DFT results

Task: estimate the r²SCAN result for O8OsRbV2 [C2/m, no. 12].
Answer: V NQCC (absolute value) 2.78 MHz and highest V NQR frequency 0.538 MHz

Task: estimate the r²SCAN+U+rVV10 result for KSrMnBr5 [C2/c].
Answer: Sr NQCC (absolute value) 38.4 MHz, highest Sr NQR frequency 6.37 MHz, Mn-site Vzz 1.32 ×10²¹ V/m², quadrupole asymmetry parameter for manganese 0.69, Mn NQCC (absolute value) 10.6 MHz and highest Mn NQR frequency 2.94 MHz

Task: estimate the r²SCAN result for GeHfNb2 [Cmcm, no. 63].
Answer: Ge NQCC (absolute value) 11.8 MHz and highest Ge NQR frequency 1.90 MHz

Q: What does r²SCAN give for CuDyEuS3 [Pnma, no. 62]?
A: The Cu NQCC (absolute value) is 6.08 MHz and the highest Cu NQR frequency is 3.14 MHz.